First-principles data

Task: estimate the DFT (r2SCAN) result for an O atom (bonded to 1 In, 1 Ga and 1 Zn; 2.64 Å from the defect) at an O vacancy holding one H (charge +1; as H on metal; the missing O was bonded to 1 In, 2 Ga and 1 Zn; nearest metals Ga at 1.9 Å, Zn at 2.1 Å, In at 2.3 Å, Ga at 2.5 Å and Ga at 2.9 Å) in amorphous InGaZnO4 (remark: not checked against measurements; a learned potential made the glass; without the cell's charged background, about 0.2 eV higher per unit of positive charge; with the core hole its sign may differ).
Answer: initial-state chemical shift of the O 1s binding energy from its mean in the defect-free film -0.17 eV and initial-state O 1s core-level shift (CLS) from the same atom's binding energy in the pristine structure 0.10 eV

Task: estimate the DFT (r2SCAN) result for an O atom (bonded to 1 In and 2 Ga; 2.71 Å from the defect) at interstitial H (charge +1; as a hydroxyl; nearest metals Zn at 2.5 Å, Ga at 2.5 Å, In at 2.6 Å, In at 2.8 Å and In at 2.9 Å) in amorphous In-Ga-Zn oxide (In:Ga:Zn = 3:1:2) (remark: not checked against measurements; a learned potential made the glass; without the cell's charged background, about 0.2 eV higher per unit of positive charge; with the core hole its sign may differ).
Answer: initial-state chemical shift of the O 1s binding energy from its mean in the defect-free film 0.15 eV and initial-state O 1s core-level shift (CLS) from the same atom's binding energy in the pristine structure -0.32 eV

Task: estimate the DFT (r2SCAN) result for an O atom (bonded to 2 In and 1 Ga; to 3 In and 1 Ga without the defect; 2.22 Å from the defect) at an O vacancy (charge +2; the missing O was bonded to 2 In and 1 Ga; nearest metals In at 2.2 Å, Ga at 2.7 Å, Zn at 2.7 Å, In at 2.7 Å and Zn at 3.0 Å) in In-Ga-Zn oxide (amorphous, 2:1:1 metal atomic ratio) (remark: not checked against measurements; a learned potential made the glass; without the cell's charged background, about 0.2 eV higher per unit of positive charge; with the core hole its sign may differ).
Answer: initial-state chemical shift of the O 1s binding energy from its mean in the defect-free film -0.08 eV and initial-state O 1s core-level shift (CLS) from the same atom's binding energy in the pristine structure 0.21 eV

Q: What does DFT (r2SCAN) give for an O atom (bonded to 1 In and 3 Zn; 3.29 Å from the defect) at an O vacancy holding one H (charge -1; as H on metal; the missing O was bonded to 1 Ga and 2 Zn; nearest metals Ga at 1.8 Å, Zn at 2.0 Å, Zn at 2.6 Å, Zn at 3.2 Å and Zn at 3.7 Å) in In-Ga-Zn oxide (amorphous, 1:1:2 metal atomic ratio) (remark: not checked against measurements; a learned potential made the glass; it may ionize in a larger cell; metals trap two of the electrons, and in HSE06 such forms are almost never as stable as charge +1; includes a lasting rearrangement of the glass; without the cell's charged background, about 0.2 eV higher per unit of positive charge; with the core hole its sign may differ)?
A: The initial-state chemical shift of the O 1s binding energy from its mean in the defect-free film is 0.24 eV and the initial-state O 1s core-level shift (CLS) from the same atom's binding energy in the pristine structure is 0.36 eV.

Q: What does DFT (r2SCAN) give for an O atom (bonded to 4 In; 2.72 Å from the defect) at an O vacancy holding one H (charge -1; as H on metal; the missing O was bonded to 3 In and 1 Zn; nearest metals Zn at 1.6 Å, In at 2.1 Å, In at 2.2 Å, In at 3.6 Å and In at 3.7 Å) in amorphous In-Ga-Zn oxide (In:Ga:Zn = 4:1:1) (remark: not checked against measurements; a learned potential made the glass; it may ionize in a larger cell; metals trap two of the electrons, and in HSE06 such forms are almost never as stable as charge +1; includes a lasting rearrangement of the glass; without the cell's charged background, about 0.2 eV higher per unit of positive charge; with the core hole its sign may differ)?
A: The initial-state chemical shift of the O 1s binding energy from its mean in the defect-free film is -0.26 eV and the initial-state O 1s core-level shift (CLS) from the same atom's binding energy in the pristine structure is 0.07 eV.

Q: What does DFT (r2SCAN) give for an O atom (bonded to 4 In; 2.60 Å from the defect) at an O vacancy holding one H (charge -1; as H on metal; the missing O was bonded to 4 In; nearest metals In at 2.2 Å, In at 2.2 Å, In at 2.2 Å, In at 2.3 Å and In at 3.6 Å) in In-Ga-Zn oxide (amorphous, 10:1:1 metal atomic ratio) (remark: not checked against measurements; a learned potential made the glass; it may ionize in a larger cell; metals trap two of the electrons, and in HSE06 such forms are almost never as stable as charge +1; without the cell's charged background, about 0.2 eV higher per unit of positive charge; with the core hole its sign may differ)?
A: The initial-state chemical shift of the O 1s binding energy from its mean in the defect-free film is -0.04 eV and the initial-state O 1s core-level shift (CLS) from the same atom's binding energy in the pristine structure is 0.11 eV.